| crystal | symmetry | case | theory | remark | result | expt. |
|---|---|---|---|---|---|---|
| stannic sulfide | R3̄m | iron dopant on a tin site (Fe(Sn)) (site 1 of 2), 1 in every 12 substituted | PBEsol+DMFT | - | largest long-lived d-shell local moment in the paramagnetic state 2.272 Bohr magnetons; max. d-shell μ_inst 2.605 Bohr magnetons | - |
| CdS | P42/mnm | - | DFT (r2SCAN) | - | unit-cell parameter a 7.128 Å; cell parameter along the c axis 4.197 Å; theoretical density 4.500 g/cm³; ⟨dNN⟩ 2.516 Å; shortest interatomic contact 2.516 Å | CdS (hexagonal, P63mc): density = 4.82 g/cm³ (298 K) |
| Hf₃O (hafnium oxide) | P6₃22 | (112̄0)-oriented surface, 8.3 Å slab | DFT (PBEsol) | - | surface energy per unit area 2.6 J m⁻² | - |
| AlSb | F-43m | Bi substituting for Al, 1 in 27 | PET-OMat-S (machine-learned potential) | - | ΔE_sub 1.4 eV | - |
| kermesite (Sb2OS2) | P-1 | sheet, 2 layers | DFT (r2SCAN) | - | theoretical E_gap 1.9 eV | - |
| V-Cr-Mn compound V₄Cr₂Mn₃ | P3̄m1 | neutral antisite vanadium on the chromium sublattice, 36-atom host supercell, chemical potentials taken from the elemental phases | MACE-MPA-0 (machine-learned potential) | - | E_f 0.0 eV | - |
| PtNiSi | P4/nmm | In substituting for Si, 1 in 8 | MACE-MPA-0 (machine-learned potential) | - | ΔE_sub 1.7 eV | - |
| Mg₂Al₂Se₅ (magnesium aluminum selenide) | P3̄m1 | 2D sheet, 2 ML | DFT (r2SCAN) | - | theoretical smallest direct gap 1.942 eV | - |
| hexagonal YGaO3 | P63cm | - | DFT (LDA) | doubtful: it includes the strain energy of another functional's geometry | ΔHf -3.1 eV/atom | - |
| La-Ag-Al compound LaAg₂Al₂ | P4/nmm | (100)-oriented surface, 8.8 Å slab | DFT (r2SCAN) | - | ⟨dNN⟩ 2.728 Å; film thickness t from the outermost nuclear positions 6.896 Å; shortest interatomic contact 2.513 Å | - |
| VSe2 | P-6m2 | sheet, 1 layer | optB88-vdW | - | ionisation energy 5.7 eV | - |
| Pt-Ag compound Pt₂Ag₃ | R3̄m | (101̄1)-oriented surface, 7.2 Å slab | DFT (PBEsol) | - | E_vac − EF 4.9 eV | - |